According to HSE06-D3(BJ)//r2SCAN+rVV10, the reaction N-H* + SiMe2(OMe)2 → N-SiMe2(OMe)* + MeOH (first ligand exchange) on β-Si3N4(0001) (NH2: 6.0/nm², NH: 6.0/nm²) (1.50 nm² cell) (remark: not checked against measurements) has an adsorption energy prior to reaction (negative values indicate binding) of -0.62 eV, a reaction energy from separated reactants to separated products of -0.05 eV, a reaction energy from isolated reactants to adsorbed products (before desorption) of -0.47 eV and a desorption energy of the gas-phase product of 0.41 eV.
At the HSE06-D3(BJ)//r2SCAN+rVV10 with a ωB97M-V cluster correction level, the reaction SbH3(g) → SbH2* + H* (dissociative adsorption) at the two atoms of the upper terrace's last dimer (bare Si and bare Si) on otherwise H-passivated Si(001)-2×1 surface with rebonded SB steps (4.73 nm² cell) (remark: not checked against measurements) shows an adsorption energy prior to reaction, negative for binding of -0.36 eV and an energy of reaction, from isolated reactants to product of -2.76 eV.